Simulation summary

Within GGA-PBEsol, MgS (magnesium monosulfide) (space group Fm-3m) (lattice parameters set to MgSe values) is found to have a nearest-neighbor distance averaged over all atoms of 2.724 Å and an average nearest-neighbor distance at the 6-coordinate S site of 2.724 Å. cubic antiperovskite MgCNi3 (-3.6% biaxial strain in (001), no Poisson relaxation) was studied in GGA-PBEsol, where its nearest-neighbor distance averaged over all atoms equals 1.982 Å, its minimum first-shell distance around Mg equals 2.571 Å and its maximum distance from Mg to its first-shell neighbors equals 2.620 Å. CaIr2 (space group Fd-3m) (lattice parameters set to SrIr2 values) was studied in r²SCAN, where its nearest-neighbor distance averaged over all atoms equals 2.878 Å and its average nearest-neighbor distance at the 16-coordinate Ca site equals 3.226 Å. Within GGA-PBEsol, MgPdSb (space group F-43m) (lattice parameters set to MgNiSb values) is found to have a nearest-neighbor distance averaged over all atoms of 2.604 Å and an average nearest-neighbor distance at the 8-coordinate Pd site of 2.604 Å. NaBiSe2 (space group R-3m) (lattice parameters set to NaInSe2 values) was studied in GGA-PBEsol, where its nearest-neighbor distance averaged over all atoms equals 2.879 Å and its average nearest-neighbor distance at the 6-coordinate Bi site equals 2.878 Å. Within GGA-PBEsol, Ta3HfC4 (space group Pm-3m) (lattice parameters set to Ta3TiC4 values) is found to have a nearest-neighbor distance averaged over all atoms of 2.204 Å and an average nearest-neighbor distance at the 6-coordinate Hf site of 2.204 Å. Within GGA-PBEsol, AgMgPdSn (space group F-43m) (lattice parameters set to LiMgPdSn values) is found to have a nearest-neighbor distance averaged over all atoms of 2.783 Å and an average nearest-neighbor distance at the 8-coordinate Ag site of 2.783 Å. ZrRu (space group Pm-3m) (lattice parameters set to TiRu values) was studied in GGA-PBEsol, where its nearest-neighbor distance averaged over all atoms equals 2.637 Å and its average nearest-neighbor distance at the 8-coordinate Zr site equals 2.637 Å. Within GGA-PBEsol, ScS (scandium monosulphide) (space group Fm-3m) (lattice parameters set to ScSe values) is found to have a nearest-neighbor distance averaged over all atoms of 2.698 Å and an average nearest-neighbor distance at the 6-coordinate S site of 2.698 Å. Within GGA-PBEsol, ordered Zr0.25Ti0.5Hf0.25N (space group P4mm) (lattice parameters set to ZrTi2NbN4 values) is found to have a nearest-neighbor distance averaged over all atoms of 2.094 Å and an average nearest-neighbor distance at the 6-coordinate Hf site of 2.191 Å. Within GGA-PBEsol, hexagonal close-packed yttrium (+1.5% biaxial strain in (0001), no Poisson relaxation) is found to have a nearest-neighbor distance averaged over all atoms of 3.504 Å, a minimum first-shell distance around Y of 3.504 Å and a maximum distance from Y to its first-shell neighbors of 3.652 Å. HfWC2 (space group P-3m1) (lattice parameters set to HfTaC2 values) was studied in GGA-PBEsol, where its nearest-neighbor distance averaged over all atoms equals 2.274 Å and its average nearest-neighbor distance at the 6-coordinate W site equals 2.242 Å.